ScIn2YN4 [P3m1] / DFT-r2SCAN (remark: without LO-TO splitting) / top optical phonon 635 cm⁻¹
beta-NiZn [Pm-3m] / DFT (LDA) (remark: without LO-TO splitting) / top optical phonon 260 cm⁻¹
B2 TiRu / DFT-PBEsol (remark: without LO-TO splitting) / top optical phonon 232 cm⁻¹
Ti2CdPb [Pmmm], -0.75% biaxial strain in the (001) plane / DFT-PBE (remark: without LO-TO splitting) / top optical phonon 220 cm⁻¹
rutile VO2 [P42/mnm] / PET-OMat-S (machine-learned potential) (remark: doubtful: it relaxed to a cell whose proportions differ from the given one's by over 8%; without LO-TO splitting) / top optical phonon 765 cm⁻¹ [experimental value: VO2 (low-temperature phase, P21/c): highest zone-centre phonon = 710 cm⁻¹ (infrared-active, E perpendicular to a_m, infrared spectroscopy)]
Ta3NbO10 [Amm2], at 1.5 GPa / DFT-PBEsol (remark: without LO-TO splitting) / top optical phonon 1015 cm⁻¹
Sr2TiSnO6 [I4/m], +1.6% [100] uniaxial strain, lateral dimensions fixed / rigid-ion Morse (force field) (remark: doubtful: this method may have relaxed the cell to another structure than the given one; without LO-TO splitting) / top optical phonon 851 cm⁻¹
Sc2ZrNbAg4 [Pmm2] / PET-OMat-S (machine-learned potential) (remark: without LO-TO splitting) / top optical phonon 201 cm⁻¹
GeSi2 [P3m1], -3% uniaxial strain along [0001] / Tersoff (force field) (remark: without LO-TO splitting) / top optical phonon 531 cm⁻¹
NaK3S2 [Fd-3m], on the lattice of NaAg3S2 / DFT (LDA) (remark: without LO-TO splitting) / top optical phonon 377 cm⁻¹
LuTaO4 [P-4m2] / MACE-MPA-0+D3(BJ) (machine-learned potential) (remark: without LO-TO splitting) / top optical phonon 676 cm⁻¹
WSeTe, atomically thin sheet, in-plane εxx = εyy = +3% / DFT-r2SCAN (remark: without LO-TO splitting) / top optical phonon 272 cm⁻¹
CrNbTe4 [Cmmm] / MACE-MPA-0 (machine-learned potential) (remark: without LO-TO splitting) / top optical phonon 183 cm⁻¹
ordered Sn0.375Si0.125Ge0.5 [P3m1], biaxially strained by -1.5% in the (11-20) plane / DFT-r2SCAN (remark: without LO-TO splitting) / top optical phonon 377 cm⁻¹
GeS [R3m], biaxially strained by -4.5% in the (0001) plane / DFT-PBEsol (remark: without LO-TO splitting) / top optical phonon 181 cm⁻¹
GeC [P6_3mc], at the lattice parameters of SiC / DFT-PBEsol (remark: without LO-TO splitting) / top optical phonon 901 cm⁻¹